Calculated properties

hexagonal Ni₂AsSe₂ (space group P6₃/mmc, #194), atomically thin sheet, layer count 1
functional: DFT-LDA
WF: 5.32 eV

rhombohedral hafnium carbide Hf₄C₃ (112̄0) (space group R3̄m, #166), film thickness 4.9 Å
functional: r²SCAN
WF: 3.37 eV

monoclinic In-Ga-Bi compound In₆GaBi₂ (001) (space group C2/m, #12), film thickness 7.9 Å
functional: GGA-PBEsol
WF: 3.73 eV

YNiGe2 (space group Cmcm), (001) surface, 8.3 Å film
functional: DFT-LDA
WF: 4.23 eV

Y2NiZn (space group Fm-3m), (110) surface, 9.7 Å film
functional: r²SCAN
WF: 3.32 eV

tetragonal Lu-Pb compound LuPb₂ (100) (space group I4/mmm, #139), film thickness 7.7 Å
functional: vdW-DF2
WF: 3.50 eV

hexagonal Sc-Pt-Al compound ScPt₃Al₂ (101̄0) (space group P6₃/mmc, #194), film thickness 11.1 Å
functional: GGA-PBEsol
WF: 4.53 eV

orthorhombic Ag-Sn compound Ag₃Sn (100) (space group Imm2, #44), film thickness 6.3 Å
functional: GGA-PBEsol
WF: 3.99 eV

Mg-Pd-Cu compound MgPd₂Cu, (110) slab, t ≈ 11 Å, outermost Cu atoms replaced with Mn
functional: r²SCAN
WF: 4.31 eV

niobium silver fluoride Nb₂AgF₁₂, atomically thin sheet
functional: r²SCAN
WF: 8.66 eV

tetragonal Ta-Nb compound TaNb₈ (100) (space group I4/mmm, #139), film thickness 14.7 Å
functional: HSE
WF: 3.50 eV

monoclinic Pt₃S₂Se₂Te₂ (110) (space group C2/m, #12), film thickness 11.0 Å
functional: GGA-PBEsol
WF: 5.26 eV

hexagonal Ca-Y compound CaY₃ (0001) (space group P6₃/mmc, #194), film thickness 11.4 Å
functional: HSE
WF: 3.11 eV

hexagonal strontium nickel copper silicide SrNiCuSi (112̄0) (space group P6̄m2, #187), film thickness 6.1 Å
functional: GGA-PBEsol
WF: 3.42 eV

hexagonal yttrium silver aluminum germanide Y₃AgAl₃Ge₂ (101̄0) (space group P6̄2m, #189), film thickness 18.1 Å
functional: HSE
WF: 2.83 eV

tetragonal strontium palladium gallium silicide SrPd₂GaSi (100) (space group P4/nmm, #129), film thickness 6.4 Å
functional: DFT-LDA
WF: 3.77 eV

trigonal La-Y-Ga-Al compound LaYGa₂Al₂ (112̄0) (space group P3̄m1, #164), film thickness 4.3 Å
functional: HSE
WF: 3.49 eV

hexagonal magnesium iridium rhodium germanide Mg₄IrRhGe₂ (112̄0) (space group P6̄m2, #187), film thickness 8.5 Å
functional: r²SCAN
WF: 4.16 eV

cubic Ta-W-Cr compound TaWCr₂ (110) (space group Fm3̄m, #225), film thickness 6.4 Å
functional: r²SCAN
WF: 4.84 eV

LaAg2Zn2 (space group I4/mmm), (100) surface, 4.3 Å film
functional: r2SCAN+SOC
WF: 3.73 eV

Ca2AuGa (space group Amm2), (010) surface, 8.2 Å film
functional: HSE
WF: 3.07 eV

orthorhombic Sc-Pt-Zn compound Sc₂Pt₅Zn (100) (space group Pbam, #55), film thickness 13.9 Å
functional: HSE
WF: 4.01 eV

rhombohedral vanadium ruthenium germanide V₂Ru₃Ge₂ (112̄0) (space group R3m, #160), film thickness 4.1 Å
functional: r2SCAN+SOC
WF: 4.48 eV

orthorhombic Mo-Ag compound Mo₆Ag (010) (space group Fmmm, #69), film thickness 8.8 Å
functional: GGA-PBEsol
WF: 4.64 eV